r²SCAN+rVV10 predicts that ordered CsYbSb<sub>0.5</sub>P<sub>0.5</sub> [P4mm] has a λ at the reflectance dip of 720 nm and a reflectivity at the dip wavelength of 17 %.
r²SCAN gives Cu<sub>2</sub>TiSn [P6<sub>3</sub>/mmc] a λ at the reflectance dip of 390 nm and a reflectivity at the dip wavelength of 45 %.
r²SCAN predicts that Ta<sub>6</sub>Rh<sub>5</sub>Pt [Immm] has a λ at the reflectance dip of 720 nm and a reflectivity at the dip wavelength of 51 %.
r²SCAN gives Ca<sub>3</sub>ZnGa [Cmcm] a λ at the reflectance dip of 450 nm and a reflectivity at the dip wavelength of 48 %.
r²SCAN predicts that HfPtAu [I4mm] has a λ at the reflectance dip of 630 nm and a reflectivity at the dip wavelength of 34 %.
r²SCAN predicts that HfAu2Zn3 [P6/mmm] has a λ at the reflectance dip of 420 nm and a reflectivity at the dip wavelength of 44 %.
r²SCAN+rVV10 gives BiTeS [C2/m] a λ at the reflectance dip of 560 nm and a reflectivity at the dip wavelength of 40 %.
r²SCAN gives Zr2Ru5GeSi2 [P4/mbm] a λ at the reflectance dip of 540 nm and a reflectivity at the dip wavelength of 46 %.
r²SCAN gives La3Pd4Zn4 [Immm] a λ at the reflectance dip of 450 nm and a reflectivity at the dip wavelength of 44 %.
r²SCAN gives Sc<sub>3</sub>Mg<sub>3</sub>IrGe<sub>2</sub> [P-62m] a λ at the reflectance dip of 600 nm and a reflectivity at the dip wavelength of 39 %.
r²SCAN predicts that NiAuSn2 [P-3m1] has a λ at the reflectance dip of 520 nm and a reflectivity at the dip wavelength of 57 %.
r²SCAN gives CoSnAs [P21/c] a λ at the reflectance dip of 510 nm and a reflectivity at the dip wavelength of 52 %.
r²SCAN gives scandium monoselenide [P6<sub>3</sub>/mmc] a λ at the reflectance dip of 400 nm and a reflectivity at the dip wavelength of 20 %.
r²SCAN predicts that La2Rh2Ag [Immm] has a λ at the reflectance dip of 520 nm and a reflectivity at the dip wavelength of 47 %.
r²SCAN predicts that ordered Sr<sub>0.5</sub>Ca<sub>0.5</sub>RuGe [P4mm] has a λ at the reflectance dip of 460 nm and a reflectivity at the dip wavelength of 37 %.
r²SCAN predicts that Ti<sub>2</sub>RhCu [P4/mmm] has a λ at the reflectance dip of 490 nm and a reflectivity at the dip wavelength of 39 %.